* N on O's site near the interface of amorphous HfO2 on amorphous InGaZn4O7, 0.2 Å into the amorphous InGaZn4O7 from interface 2, at a site bonded to 2 Hf + 1 Zn: HSE06 (remark: one site in one model; a metastable level; the glass itself may hold the carrier; this method missed its lab check) defect level (+2/+1) above EV of a-InGaZn4O7 2.11 eV, CTL (+2/+1) depth below the a-InGaZn4O7 CBM 0.37 eV, defect level (+2/+1) above EV of a-HfO2 2.13 eV, CTL (+2/+1) depth below the a-HfO2 CBM 3.43 eV
* carbon interstitial near the heterointerface of an amorphous Al2O3 film on amorphous InGaZn4O7, 1.8 Å inward from interface 1 in amorphous InGaZn4O7, bonded to 3 O at q = +4 and to 1 O + 2 Zn at q = 0: HSE06 (remark: one site in one model; one charge is only metastable; the glass itself may hold the carrier; a lower electronic state wasn't relaxed; this method missed its lab check) defect level (+1/0) above EV of a-InGaZn4O7 2.83 eV, CTL (+1/0) depth below the a-InGaZn4O7 CBM -0.36 eV, defect level (+1/0) above EV of a-Al2O3 2.63 eV, CTL (+1/0) depth below the a-Al2O3 CBM 2.81 eV